{"compound": "LaAl4", "space_group": "I4/mmm", "method": "LAK", "near-Fermi-level density of states (DOS, window half-width ≈ 0.2 eV) [states/eV per atom]": 0.469}
{"compound": "CuFe8Ni3", "space_group": "P-3m1", "method": "DFT (r2SCAN)", "near-Fermi-level density of states (DOS, window half-width ≈ 0.4 eV) [states/eV per atom]": 0.832, "spin polarization near E_F [%]": -67.75, "maximum spin magnetic moment on a single atom [μB]": 2.921}